First-principles data

According to HISS, an O vacancy with added 2 H near the interface of amorphous SiO2 on amorphous InGaZnO4 (model 2) (3.2 Å into the amorphous InGaZnO4 from interface 1) (remark: one site in one model; one charge is only metastable; the glass itself may hold the carrier; the passivant doesn't stay bonded at the defect; the defect moves or rebonds away from this site; includes a wider rearrangement of the stack; an unsure charge correction; its depth differs with its charge; the same calculation in HSE06 missed its lab check) has a +4/+3 CTL referenced to the VBM of amorphous InGaZnO<sub>4</sub> of 3.92 eV.